Computed values

dissociation step *CNH$_2$ → *NH$_2$ + *C on the Al-terminated (110) facet of Al$_3$Ti by harmonic transition-state theory on optB88-vdW//rev-vdW-DF2 (remark: the same calculation in rev-vdW-DF2 missed its lab check on barriers; a lower minimum than the products' lies just after the saddle) => log10 of the reverse rate constant in s⁻¹ at 300 °C, per site at unit coverages 0.0
TiN(001)–amorphous Al$_2$O$_3$–TiN(001) junction, mean line of the regular N atoms inside the electrode in a stack by PBEsol on r²SCAN geometries (remark: one small model of the interface; the stack has a lower, rebuilt form) => SD of the initial-state N 1s CLS over atomic sites 0.02 eV
the reaction AlH3* → AlH2* + H* on Al-terminated γ-TiAl(110) by harmonic transition-state theory on rev-vdW-DF2 (remark: this method missed its lab check on barriers) => lg(k$_{fwd}$/s⁻¹) at 200 °C 12.5, lg(k$_{fwd}$/s⁻¹) at 300 °C 12.5, lg(k$_{fwd}$/s⁻¹) at 400 °C 12.5, log10 of the reverse rate constant in s⁻¹ at 300 °C, per site at unit coverages 9.0, log10 of the reactive uptake coefficient per gas-surface collision at T = 300 °C 0.0
gas-phase reaction Hf(NMe2)3(OPh) → Hf(NMe2)3 + OPh by ωB97M-V//PBE0-D3(BJ) (remark: not checked against measurements) => bond dissociation enthalpy, ΔH_298 450.1 kJ/mol, free energy change ΔG for the reaction at 298 K, 1 bar 399 kJ/mol, free energy change ΔG for the reaction at 500 K, 1 bar 361 kJ/mol, free energy change ΔG for the reaction at 700 K, 1 bar 323 kJ/mol
non-crystalline InGaZnO$_4$, O atom (bonded to 3 In and 1 Ga; 3.60 Å from the defect) at interstitial H (charge -1; as a hydroxyl; nearest metals Ga at 2.4 Å, Zn at 2.7 Å, In at 2.7 Å, Ga at 2.9 Å and Ga at 3.0 Å) by LAK on r²SCAN geometries (remark: such values missed their lab check; a learned potential made the glass; metals trap two of the electrons, and in HSE06 such forms are almost never as stable as charge +1; includes a lasting rearrangement of the glass) => ¹⁷O QCC (C_Q) 2.64 MHz
clean Ru(0001) surface, reaction [I]* + Ru(EtCp)2 → EtCp* + [I]Ru(EtCp) (Ru(EtCp)2 = bis(ethylcyclopentadienyl)ruthenium) at a full inhibitor layer of iodoethane (bound by EtI → C2H4* + I* + ½ H2; 2.5 per nm²), 1.57 nm² surface unit cell by optB88-vdW//r²SCAN+rVV10 (remark: not checked against measurements; from a constrained structure, not a true saddle) => saddle-point energy relative to the isolated reactants 2.03 eV, reaction barrier from the adsorbed state 3.08 eV
a-In–Ga–Zn–O with cation ratio In:Ga:Zn = 5:1:3, In atom (neighbours O at 2.03, 2.10, 2.25 and 2.26 Å; H at 1.85 Å; nearest metal Zn at 3.10 Å; 1.85 Å from the defect) at an O vacancy holding one H (charge +1; as H on metal; the missing O was bonded to 3 In and 1 Zn; nearest metals In at 1.9 Å, In at 2.5 Å, In at 2.5 Å, Zn at 2.6 Å and In at 3.3 Å) by r²SCAN (remark: such values missed their lab check, which had only other elements; a learned potential made the glass; includes a lasting rearrangement of the glass) => C_Q(¹¹⁵In) -271 MHz, EFG tensor asymmetry 0.49
TaPd2 in Immm by r²SCAN + spin-orbit coupling + Boltzmann transport (remark: the same calculation in r2SCAN missed its lab check) => a-axis phonon-limited resistivity at 673 K 30.5 uOhm cm, phonon-limited electrical resistivity along b at 673 K 27.8 uOhm cm, ρ$_{ph}$ along the c axis at 673 K 73.0 uOhm cm, direction-averaged phonon-limited resistivity at 673 K 36.4 uOhm cm
Mo(111) with adsorbed BHBr$_2$ by r²SCAN+rVV10//rev-vdW-DF2 (remark: the same calculation in rev-vdW-DF2 missed its lab check on binding energies) => harmonic ΔG$_{ads}$ at 200 °C, 10 Pa -1.95 eV, harmonic ΔG$_{ads}$ at 300 °C, 10 Pa -1.70 eV, harmonic ΔG$_{ads}$ at 400 °C, 10 Pa -1.44 eV
a-In–Ga–Zn–O with cation ratio In:Ga:Zn = 1:1:4, O atom (bonded to 1 Ga and 3 Zn; 3.17 Å from the defect) at interstitial H (charge -1; as H on metal; nearest metals Zn at 1.7 Å, In at 2.0 Å, Zn at 2.4 Å, Zn at 3.1 Å and Ga at 3.3 Å) by LAK on r²SCAN geometries (remark: such values missed their lab check; a learned potential made the glass; usually not the lowest form at this charge) => ¹⁷O QCC (C_Q) 2.22 MHz
3-layer MoSe$_2$ with AbA BaB AbA stacking, anion positions in capital letters, lowest atomic plane first by rev-vdW-DF2 (remark: not checked against measurements) => mean on-site electrostatic potential of layer 2 with respect to that of layer 1 (layers labeled from the bottom) 9.6 mV, mean on-site electrostatic potential of layer 3 with respect to that of layer 2 (layers labeled from the bottom) -9.6 mV
Al-substituted wurtzite Ga$_{0.75}$Sc$_{0.25}$N (33.3% cation-site substitution), σ = 0, Ga$_{20}$Al$_{16}$Sc$_{12}$N$_{48}$ SQS (one configuration), lowest path found for P reversal of 48 f.u., no constraint on the path by r²SCAN+rVV10 => V/N$_{cation}$ at the transition state 23.62 Å^3, ratio of lattice constants c/a at the transition state 1.563, calculated band gap (at the transition state) 3.02 eV